Simulation summary

According to PBEsol on HSE06 geometries, La on Hf's site next to interstitial H in HfZrO4 [Pc] (polar orthorhombic phase, Hf and Zr in alternate (001) planes, charge -1, spin 1/2, about C1 symmetry, nucleus: La with 8 O at 2.23 to 2.96 Å and 1 H at 2.46 Å, part of the defect, 3.43 Å from the atom with the most spin) (remark: this charge is never the stable one) has a net spin within the atom's Voronoi cell of 0.046 electrons.

At the DD-PBE0 on HSE06 geometries level, Ta at the Hf position adjacent to Zr at the Hf position (TaHf–ZrHf) in o-hafnium oxide [Pca2$_{1}$, No. 29] (charge 0, spin 1/2, about C1 symmetry, nucleus: Ta with 7 O at 2.02 to 2.26 Å, part of the defect and with the most spin) (remark: the electron may be partly the host's own) shows a net spin within the atom's Voronoi cell of 0.692 electrons.

At the PBEsol on HSE06 geometries level, Sc at the Sn position (ScSn) in rutile tin dioxide (charge 0, spin 1/2, about Cs symmetry, nucleus: Sc with 6 O at 2.02 to 2.26 Å, part of the defect, 2.26 Å from the atom with the most spin) shows a net spin within the atom's Voronoi cell of -0.009 electrons.

At the DD-PBE0 on HSE06 geometries level, a P-on-In antisite (PIn) in zinc-blende indium phosphide [F$\bar{4}$3m, No. 216] (charge +1, spin 1/2, about C3v symmetry, nucleus: P with 4 P at 2.28 to 2.61 Å, part of the defect, 2.61 Å from the atom with the most spin) (remark: its structure isn't quite that of the measured centre) shows a net spin within the atom's Voronoi cell of 0.149 electrons.

At the PBEsol on HSE06 geometries level, Cr at the Ga position (CrGa) in zinc-blende gallium arsenide [F$\bar{4}$3m, No. 216] (charge 0, spin 3/2, about C3v symmetry, nucleus: Ga with 4 As at 2.45 to 2.47 Å, 3.99 Å from the atom with the most spin, mean of 6 alike) shows a net spin within the atom's Voronoi cell of 0.004 electrons.

According to hybrid DFT (HSE06), a Si-on-Hf antisite adjacent to Ti at the Hf position (SiHf–TiHf) in hafnon (hafnium silicate) (charge +1, spin 1/2, about C1 symmetry, nucleus: Si with 4 O at 1.56 to 1.68 Å, 1.68 Å from the atom with the most spin) has a net spin within the atom's Voronoi cell of -0.011 electrons, a s-orbital spin population in the atom's PAW sphere of -0.003 electrons, a PAW-sphere p spin population of the atom of -0.009 electrons and a d-projected spin magnetization within the atom's PAW sphere of -0.002 electrons.

At the PBEsol on HSE06 geometries level, Pd at the Si position (PdSi) in zinc-blende SiGe (an ordered alloy, charge +1, spin 1/2, about C3v symmetry, nucleus: Si with 4 Ge at 2.40 Å, 5.99 Å from the atom with the most spin, mean of 3 alike) (remark: sensitive to the k-mesh) shows a net spin within the atom's Voronoi cell of 0.015 electrons.

At the PBEsol on HSE06 geometries level, Hf at the Si position adjacent to a Si-on-N antisite (HfSi–SiN) in beta-silicon nitride [P6$_{3}$/m, No. 176] (charge 0, spin 1/2, on the N site with 3 Si at a mean 1.74 Å, about C1 symmetry, nucleus: Hf with 4 N at 2.02 to 2.83 Å, part of the defect, 2.68 Å from the atom with the most spin) shows a net spin within the atom's Voronoi cell of 0.184 electrons.